Formula; Space group; System; Functional; Remark; Result; expt.
Ba₂Nb₅O₉; P4/mmm, #123; spin-orbit: if heavy; DFT (r2SCAN); -; electrical resistivity of a square nanowire 8 nm wide at room temperature (r2SCAN, with any SOC correction) 39.2 uOhm cm; -
Mn₂Al₈C₅; R-3m, #166; -; DFT (r2SCAN); -; E_f -0.09 eV atom⁻¹; -
Ir2Pt3P10; P21/c; (100) surface; DFT (r2SCAN); -; E_surf 1.77 J/m2; -
Li₂MgSiS₄; Pc, #7; -; r2SCAN+rVV10; -; mean atomic volume 20.1 Å³/atom; -
ZnGa₂HfN₄; Pmn2₁, #31; -; DFT (r2SCAN); -; bulk modulus K 175 GPa; -
In3AsS3; Cm; -; r2SCAN+rVV10; -; maximum directional lattice thermal conductivity at room temperature from the Boltzmann transport equation with r2SCAN 3.72 W/mK; -
NaIrB; P4/nmm, #129; -; DFT (r2SCAN); -; magnetic moment per atom 0.00 μB/atom; -
cubic perovskite CaNiH₃; -; spin-orbit: if heavy; DFT (r2SCAN); -; electrical resistivity of a square nanowire 8 nm wide at room temperature (r2SCAN, with any SOC correction) 5.8 uOhm cm; -
AcAl2N3; Cmc21; -; hybrid DFT (HSE06); -; "calculated Eg^dir 3.39 eV; calculated band-gap energy (incl. SOC) 3.28 eV"; -
La₃YSn₄O₁₄; R-3m, #166; -; DFT (r2SCAN); -; "G-modulus 89 GPa; E 229 GPa"; -
MoReSi₂; P-6m2, #187; -; Meep, on r2SCAN; -; "image contrast of the mask's dense lines 96.2 %; mask ΔBF between two pitches 4.8 nm"; -
CoZn₃; I4/mmm, #139; -; DFT (r2SCAN); -; E_f -0.03 eV atom⁻¹; -
In₂TeSe₄; C2/m, #12; -; r2SCAN+rVV10; -; E_f -0.47 eV atom⁻¹; -
Cu₂MgO₄; P2/c, #13; -; r2SCAN+U; -; mean atomic volume 10.8 Å³/atom; -
Tl₂Pb₂O₃; I2₁3, #199; -; rev-vdW-DF2; -; mean atomic volume 24.6 Å³/atom; -
(10-10) Y₃GaN₂ surface; P6₃/mmc, #194; -; DFT (r2SCAN); -; WF 2.55 eV; -
La₃Co₈; Im-3m, #229; -; DFT (r2SCAN); -; magnetic moment per atom 1.03 μB/atom; -
Ti₃Co₂Cu₂Sb₄; R-3m, #166; -; DFT (r2SCAN); -; mean atomic volume 18.3 Å³/atom; -
Pb₂TeI₂; R-3m, #166; -; DD-RSH-CAM with spin-orbit coupling; -; calculated excess of the smallest direct bandgap over the fundamental bandgap at the DD-RSH-CAM level 0.00 eV; -
Fe13Ga3; Amm2; -; DFT (r2SCAN); -; "largest atom-resolved magnetic moment 2.79 μ_B; net magnetization 2.03 T; absolute DOS spin polarization at EF 43 %; energy of the lowest non-ferromagnetic order relative to the ferromagnetic state 108 meV per magnetic atom"; -
Ag₂ZnSiTe₄; I-42m, #121; temperature: 600, bands: hse06, carriers: holes, doping: 19; strained cells' levels (r2SCAN, without spin-orbit coupling); -; hole deformation potential 2.6 eV; -
Li6Os8Ir7; P-3m1; -; DFT (r2SCAN); -; "density 16.71 g/cm3; energy relative to competing phases 51 meV per atom; cohesion energy 6.03 eV atom⁻¹; electronic density of states at the Fermi level N(EF) 0.67 per eV per atom"; -
BaPtSi₂P; I4mm, #107; -; DFT (PBEsol); -; bulk modulus K 97 GPa; -
α-SnS; -; no spin; r2SCANh; -; calculated E_gap 0.90 eV; SnS (orthorhombic, Pnma): band gap = 1.11 eV (single crystal, 77 K, indirect, optical absorption)
Na11LiAl4F24; R-3; (02-21) surface; DFT (r2SCAN); perhaps lowered by a distortion; E_surf 0.75 J/m2; -
Mg₃WN₄; Pmn2₁, #31; -; DFT (r2SCAN); -; "G-modulus 62 GPa; E 160 GPa"; -
Be₆Ge₂SiO₁₂; P-1, #2; -; hybrid DFT (HSE06); -; calculated E_gap 6.56 eV; -
LiZnAlS₃; Cc, #9; -; DFT (r2SCAN); -; "electronic dielectric constant 4.45; frequency of the lowest-lying optic mode at the zone centre 84 1/cm; maximum zone-center phonon frequency with LO-TO splitting 526 1/cm"; -
Cs8AlO4; I-42m; -; DFT (r2SCAN); -; calculated E_gap 0.00 eV; -
(0001) NaVO₃ surface; R-3, #148; -; r2SCAN+rVV10; -; E_surf 0.63 J/m2; -
Zn₃InP₃; P4₂/nmc, #137; -; DFT (r2SCAN); -; E_f -0.29 eV atom⁻¹; -
BiInSnGeTe6; P-3; temperature: 900, bands: hse06, carriers: electrons, doping: 19; AMSET without the carriers' screening of phonons (r2SCAN's bands fitted to HSE06's, with spin-orbit coupling); -; "S (AMSET, ne = 10¹⁹ cm⁻³, T = 900 K) -368 uV/K; maximum n-type power factor at 900 K (AMSET) 13.7 μW/(cm K²); maximum n-type power factor along the best axis at 900 K (AMSET) 17.2 μW/(cm K²); n-type power factor anisotropy at 900 K (AMSET, best-axis peak over worst-axis value at the same doping) 2.6; maximum n-type thermoelectric figure of merit at 900 K for an assumed κL 0.88"; -